Simulation summary

At the PBEsol level, Ru_Fe in Co5Fe (space group P-62m) (sublattice concentration 1/6) shows a ΔE_sub of 0.39 eV.

At the MS-B86bl level, Na substituting for Hf (13-fold site) in Hf3Te2 (space group I4/mmm) (1 in 15) (remark: doubtful: it includes the strain energy of another functional's geometry) shows a ΔE_sub of 1.56 eV.

At the PET-OMat-S (machine-learned potential) level, Ta_Ti (3-fold site) in TiWC2 (space group P31m) (sublattice concentration 1/9) shows a ΔE_sub of 0.07 eV.

According to r²SCAN+rVV10, C_O in BiLa2O2 (space group I4/mmm) (sublattice concentration 1/10) has a ΔE_sub of 8.89 eV.

According to PET-MAD-S 1.6 (machine-learned potential), Pb_Ga (next to 3 N) in AlGaNAs (space group Cm) (sublattice concentration 1/9) has a ΔE_sub of 1.81 eV.

According to r²SCAN, Mo_W (site 2 of 2) in Rh2IrW (space group Amm2) (sublattice concentration 1/8) has a ΔE_sub of 0.06 eV.

According to r²SCAN, S substituting for O (5-fold site) in RbLiCrO4 (space group P63) (1 in 24) has a ΔE_sub of 2.55 eV.

According to LDA, Si_P (site 3 of 3) in AlIn5P3As3 (space group P1) (sublattice concentration 1/6) (remark: doubtful: it includes the strain energy of another functional's geometry) has a ΔE_sub of 1.70 eV.

According to r²SCAN+SOC, Cd_Al in AlTa2Zr3C2 (space group P3m1) (sublattice concentration 1/4) (remark: doubtful: it includes the strain energy of another functional's geometry) has a ΔE_sub of 0.95 eV.

At the SevenNet-0 (machine-learned potential) level, Zn_In in InNb2Hf2 (space group I4/mmm) (sublattice concentration 1/5) (remark: doubtful: it relaxed to a cell whose proportions differ from the given one's by over 8%) shows a ΔE_sub of 0.22 eV.

According to PBEsol, Se_O (5-fold site) in NiSr2PoO6 (space group C2/m) (sublattice concentration 1/18) (remark: doubtful: it includes the strain energy of another functional's geometry) has a ΔE_sub of 2.99 eV.

At the r²SCAN+SOC level, Cd_Ag (next to 8 Ag and 4 Sn) in SnGa2In2Ag7 (space group Cmmm) (sublattice concentration 1/14) (remark: doubtful: it includes the strain energy of another functional's geometry) shows a ΔE_sub of 0.08 eV.

According to r²SCAN+rVV10, Na_Ga (site 1 of 2) in 3R-gallium monoselenide (sublattice concentration 1/14) has a ΔE_sub of 0.46 eV.

At the PET-OMat-S (machine-learned potential) level, Mo_Mn in MnZrGe2 (space group P4/nmm) (sublattice concentration 1/8) shows a ΔE_sub of 0.63 eV.

At the r²SCAN+SOC level, Ta substituting for Cu in B2 PdCu (space group Pm-3m) (1 in 16) (remark: doubtful: it includes the strain energy of another functional's geometry) shows a ΔE_sub of -1.94 eV.

According to HSE06, As_P (site 1 of 2) in La5P4S (space group C2/m) (sublattice concentration 1/12) has a ΔE_sub of 0.02 eV.

According to r²SCAN, Zr_Co in CoSn2 (cobalt distannide) (space group I4/mcm) (sublattice concentration 1/8) has a ΔE_sub of -0.38 eV.

At the rVV10 level, Cl_S (site 2 of 3) in ordered ReS1.5Te0.5 (space group P-1) (sublattice concentration 1/18) shows a ΔE_sub of 1.54 eV.

At the PBEsol level, Ba_Sr in MgSrH4 (space group Cmc2_1) (sublattice concentration 1/8) shows a ΔE_sub of 0.00 eV.

At the r²SCAN level, Sb_Si (site 3 of 5) in ordered Ge0.375Si0.625 (space group P2/m) (sublattice concentration 1/20) shows a ΔE_sub of 1.01 eV.

At the r²SCAN+D3(BJ) level, As_O in alpha-PbO2-type tin(IV) oxide (space group Pbcn) (sublattice concentration 1/16) shows a ΔE_sub of 7.26 eV.

According to HSE06, Se_O (site 3 of 4) in ordered Sn0.25Ge0.75O2 (space group P2/m) (sublattice concentration 1/32) has a ΔE_sub of 6.13 eV.

At the r²SCAN level, Au_Ni in NiCo2O4 (nickel cobalt oxide) (space group I4_1/amd) (sublattice concentration 1/4) (remark: doubtful: it includes the strain energy of another functional's geometry) shows a ΔE_sub of 2.98 eV.

At the PBEsol level, Sc_Zr in AuZr4As (space group P4/mcc) (sublattice concentration 1/16) shows a ΔE_sub of 0.06 eV.

According to BEEF-vdW, Cu_Hg (next to 2 Se and 2 Te) in Hg3MgSe2Te2 (space group Pmm2) (sublattice concentration 1/12) (remark: doubtful: it includes the strain energy of another functional's geometry) has a ΔE_sub of 0.24 eV.

At the r²SCAN level, As substituting for Se (site 1 of 2) in Zn5SSe2Te2 (space group Cm) (1 in 6) shows a ΔE_sub of 1.92 eV.

According to r²SCAN, Mg_In (10-fold site) in In5Rh (space group I4/mcm) (sublattice concentration 1/20) has a ΔE_sub of -0.32 eV.

At the OFR2 level, Zr_Ti (7-fold site) in Ti5Se4 (space group I4/m) (sublattice concentration 1/15) (remark: doubtful: it includes the strain energy of another functional's geometry) shows a ΔE_sub of -0.01 eV.

According to r²SCAN+rVV10, Hf substituting for W in scheelite-type BaWO4 (space group I41/a) (1 in 4) has a ΔE_sub of 2.84 eV.

At the r²SCAN level, Sn_Nb (site 1 of 3) in Nb6CN5 (space group P-6m2) (sublattice concentration 1/24) shows a ΔE_sub of 5.35 eV.

At the r²SCAN+SOC level, Ta_Sc in Rh5Sc2B2Ge (space group P4/mbm) (sublattice concentration 1/8) (remark: doubtful: it includes the strain energy of another functional's geometry) shows a ΔE_sub of 1.94 eV.

According to PBEsol, V substituting for Al in AlSb (space group F-43m) (1 in 16) has a ΔE_sub of 1.83 eV.